Calculated properties

crystal	system	method	remark	result
amorphous Ga-Zn-O with Ga:Zn = 1:5	O atom (bonded to 4 Zn; 3.81 Å from the defect) at interstitial H (charge -1; as a hydroxyl; nearest metals Zn at 2.3 Å, Zn at 2.5 Å, Zn at 2.8 Å, Zn at 3.0 Å and Zn at 3.4 Å)	r²SCAN	not checked against measurements; a learned potential made the glass; metals trap two of the electrons, and in HSE06 such forms are almost never as stable as charge +1; includes a lasting rearrangement of the glass; without the cell's charged background, about 0.2 eV higher per unit of positive charge; with the core hole its sign may differ	initial-state O 1s core-level binding energy shift relative to the O average in the defect-free film 0.37 eV; initial-state oxygen 1s core-electron binding energy minus that of the same atom without the defect 0.08 eV
amorphous In-Zn-O with In:Zn = 2:1	O atom (bonded to 4 In; 2.28 Å from the defect) at an O vacancy (charge +2; the missing O was bonded to 4 In; nearest metals In at 2.1 Å, In at 2.3 Å, In at 2.5 Å, In at 2.6 Å and In at 3.3 Å)	r²SCAN	not checked against measurements; a learned potential made the glass; without the cell's charged background, about 0.2 eV higher per unit of positive charge; with the core hole its sign may differ	initial-state O 1s core-level binding energy shift relative to the O average in the defect-free film 0.62 eV; initial-state oxygen 1s core-electron binding energy minus that of the same atom without the defect 0.64 eV
amorphous In-Ga-Zn oxide (In:Ga:Zn = 2:3:1)	O atom (bonded to 2 In and 1 Ga; 2.55 Å from the defect) at interstitial H (charge -1; as H on metal; nearest metals Ga at 1.9 Å, Ga at 2.0 Å, In at 2.0 Å, Zn at 2.6 Å and In at 3.3 Å)	r²SCAN	not checked against measurements; a learned potential made the glass; usually not the lowest form at this charge; without the cell's charged background, about 0.2 eV higher per unit of positive charge; with the core hole its sign may differ	initial-state O 1s core-level binding energy shift relative to the O average in the defect-free film -0.01 eV; initial-state oxygen 1s core-electron binding energy minus that of the same atom without the defect -0.10 eV
amorphous In-Ga-O with In:Ga = 2:1	O atom (bonded to 2 In and 1 Ga; 1.83 Å from the defect) at interstitial H (charge +1; as a hydroxyl; nearest metals In at 2.5 Å, In at 2.6 Å, Ga at 2.6 Å, In at 3.0 Å and In at 3.3 Å)	r²SCAN	not checked against measurements; a learned potential made the glass; without the cell's charged background, about 0.2 eV higher per unit of positive charge; with the core hole its sign may differ	initial-state O 1s core-level binding energy shift relative to the O average in the defect-free film 0.06 eV; initial-state oxygen 1s core-electron binding energy minus that of the same atom without the defect 0.17 eV
amorphous In-Ga-Zn oxide (In:Ga:Zn = 1:3:6)	O atom (bonded to 1 In, 1 Ga and 1 Zn; 2.74 Å from the defect) at an O vacancy holding two H (charge +2; as one H on metal and a hydroxyl; the missing O was bonded to 1 Ga and 3 Zn; nearest metals Ga at 1.6 Å, Zn at 2.1 Å, Zn at 2.1 Å, Zn at 2.6 Å and In at 3.4 Å)	r²SCAN	not checked against measurements; a learned potential made the glass; without the cell's charged background, about 0.2 eV higher per unit of positive charge; with the core hole its sign may differ	initial-state O 1s core-level binding energy shift relative to the O average in the defect-free film -0.20 eV; initial-state oxygen 1s core-electron binding energy minus that of the same atom without the defect -0.15 eV
In-Ga-Zn oxide (amorphous, 3:2:1 metal atomic ratio)	O atom (neighbours Ga at 1.86 Å (which has 5 O), Ga at 1.90 Å (5 O), In at 2.27 Å (6 O)), melt-quench model no. 8, without defects	r²SCAN	not checked against measurements; a learned potential made the glass	initial-state O 1s core-level binding energy shift relative to the O average in the defect-free film -0.54 eV
In-Ga-Zn oxide (amorphous, 1:4:1 metal atomic ratio)	O atom (bonded to 2 In and 2 Ga; 2.33 Å from the defect) at interstitial H (charge +1; as a hydroxyl; nearest metals Ga at 2.5 Å, Ga at 2.5 Å, Ga at 2.8 Å, Ga at 2.8 Å and In at 3.0 Å)	r²SCAN	not checked against measurements; a learned potential made the glass; without the cell's charged background, about 0.2 eV higher per unit of positive charge; with the core hole its sign may differ	initial-state O 1s core-level binding energy shift relative to the O average in the defect-free film 0.18 eV; initial-state oxygen 1s core-electron binding energy minus that of the same atom without the defect 0.10 eV
amorphous In<sub>2</sub>O<sub>3</sub> (a-In<sub>2</sub>O<sub>3</sub>)	O atom (bonded to 3 In; 3.43 Å from the defect) at an O vacancy (charge +2; the missing O was bonded to 3 In; nearest metals In at 2.2 Å, In at 2.3 Å, In at 2.4 Å, In at 3.1 Å and In at 3.2 Å)	r²SCAN	not checked against measurements; a learned potential made the glass; without the cell's charged background, about 0.2 eV higher per unit of positive charge; with the core hole its sign may differ	initial-state O 1s core-level binding energy shift relative to the O average in the defect-free film -0.26 eV; initial-state oxygen 1s core-electron binding energy minus that of the same atom without the defect 0.15 eV
amorphous Ga-Zn-O with Ga:Zn = 1:1	O atom (bonded to 3 Ga; 2.81 Å from the defect) at an O vacancy (charge 0; the missing O was bonded to 2 Ga and 1 Zn; nearest metals Ga at 1.7 Å, Zn at 1.9 Å, Ga at 2.9 Å, Ga at 3.0 Å and Ga at 3.6 Å)	r²SCAN	not checked against measurements; a learned potential made the glass; includes a lasting rearrangement of the glass; with the core hole its sign may differ	initial-state O 1s core-level binding energy shift relative to the O average in the defect-free film 0.21 eV; initial-state oxygen 1s core-electron binding energy minus that of the same atom without the defect -0.14 eV
amorphous In-Ga-O with In:Ga = 1:5	O atom (bonded to 3 Ga; to 2 Ga without the defect; 3.54 Å from the defect) at interstitial H (charge -1; as a hydroxyl; nearest metals Ga at 2.5 Å, Ga at 2.6 Å, Ga at 2.8 Å, Ga at 3.0 Å and Ga at 3.2 Å)	r²SCAN	not checked against measurements; a learned potential made the glass; metals trap two of the electrons, and in HSE06 such forms are almost never as stable as charge +1; includes a lasting rearrangement of the glass; without the cell's charged background, about 0.2 eV higher per unit of positive charge; with the core hole its sign may differ	initial-state O 1s core-level binding energy shift relative to the O average in the defect-free film -0.55 eV; initial-state oxygen 1s core-electron binding energy minus that of the same atom without the defect 0.75 eV
amorphous In-Ga-O with In:Ga = 1:2	O atom (bonded to 1 In and 2 Ga; 3.69 Å from the defect) at interstitial H (charge -1; as a hydroxyl; nearest metals Ga at 2.3 Å, Ga at 2.4 Å, Ga at 2.6 Å, Ga at 3.0 Å and In at 3.3 Å)	r²SCAN	not checked against measurements; a learned potential made the glass; metals trap two of the electrons, and in HSE06 such forms are almost never as stable as charge +1; without the cell's charged background, about 0.2 eV higher per unit of positive charge; with the core hole its sign may differ	initial-state O 1s core-level binding energy shift relative to the O average in the defect-free film 0.00 eV; initial-state oxygen 1s core-electron binding energy minus that of the same atom without the defect 0.05 eV
amorphous Ga-Zn-O with Ga:Zn = 5:1	O atom (bonded to 2 Ga and 1 Zn; 2.49 Å from the defect) at interstitial H (charge -1; as a hydroxyl; nearest metals Ga at 2.4 Å, Ga at 2.5 Å, Ga at 2.9 Å, Ga at 3.0 Å and Ga at 3.2 Å)	r²SCAN	not checked against measurements; a learned potential made the glass; metals trap two of the electrons; includes a lasting rearrangement of the glass; without the cell's charged background, about 0.2 eV higher per unit of positive charge; with the core hole its sign may differ	initial-state O 1s core-level binding energy shift relative to the O average in the defect-free film -0.06 eV; initial-state oxygen 1s core-electron binding energy minus that of the same atom without the defect 0.10 eV
In-Ga-Zn oxide (amorphous, 5:1:3 metal atomic ratio)	O atom (bonded to 2 In and 2 Zn; 2.80 Å from the defect) at interstitial H (charge -1; as a hydroxyl; nearest metals In at 2.5 Å, In at 2.5 Å, Zn at 2.5 Å, In at 2.6 Å and In at 2.7 Å)	r²SCAN	not checked against measurements; a learned potential made the glass; it may ionize in a larger cell; metals trap two of the electrons, and in HSE06 such forms are almost never as stable as charge +1; includes a lasting rearrangement of the glass; without the cell's charged background, about 0.2 eV higher per unit of positive charge; with the core hole its sign may differ	initial-state O 1s core-level binding energy shift relative to the O average in the defect-free film -0.19 eV; initial-state oxygen 1s core-electron binding energy minus that of the same atom without the defect -0.10 eV
amorphous Ga<sub>2</sub>O<sub>3</sub> (a-Ga<sub>2</sub>O<sub>3</sub>)	O atom (bonded to 3 Ga; 3.49 Å from the defect) at interstitial H (charge -1; as H on metal; nearest metals Ga at 1.5 Å, Ga at 2.6 Å, Ga at 3.4 Å, Ga at 3.4 Å and Ga at 3.5 Å)	r²SCAN	not checked against measurements; a learned potential made the glass; usually not the lowest form at this charge; without the cell's charged background, about 0.2 eV higher per unit of positive charge; with the core hole its sign may differ	initial-state O 1s core-level binding energy shift relative to the O average in the defect-free film 0.37 eV; initial-state oxygen 1s core-electron binding energy minus that of the same atom without the defect 0.00 eV
amorphous Ga-Zn oxide (Ga:Zn = 2:1)	O atom (bonded to 2 Ga and 1 Zn; 4.00 Å from the defect) at an O vacancy with one H 2.8 Å away (charge -1; as H on metal; the missing O was bonded to 2 Ga and 1 Zn; the metals nearest to the vacant site are Ga at 1.5 Å, Ga at 1.5 Å, Zn at 2.6 Å, Ga at 3.5 Å and Zn at 3.5 Å)	r²SCAN	not checked against measurements; a learned potential made the glass; metals trap two of the electrons; without the cell's charged background, about 0.2 eV higher per unit of positive charge; with the core hole its sign may differ	initial-state O 1s core-level binding energy shift relative to the O average in the defect-free film 0.09 eV; initial-state oxygen 1s core-electron binding energy minus that of the same atom without the defect -0.18 eV
amorphous InGaZnO<sub>4</sub> quenched at 3 K/ps	O atom (bonded to 2 Ga and 2 Zn; 3.06 Å from the defect) at an O vacancy with one H 2.2 Å away (charge -1; as H on metal; the missing O was bonded to 2 Ga and 1 Zn; the metals nearest to the vacant site are Ga at 1.6 Å, Ga at 1.6 Å, Zn at 2.1 Å, Ga at 3.2 Å and Zn at 3.4 Å)	r²SCAN	not checked against measurements; a learned potential made the glass; metals trap two of the electrons, and in HSE06 such forms are almost never as stable as charge +1; without the cell's charged background, about 0.2 eV higher per unit of positive charge; with the core hole its sign may differ	initial-state O 1s core-level binding energy shift relative to the O average in the defect-free film 0.06 eV; initial-state oxygen 1s core-electron binding energy minus that of the same atom without the defect -0.33 eV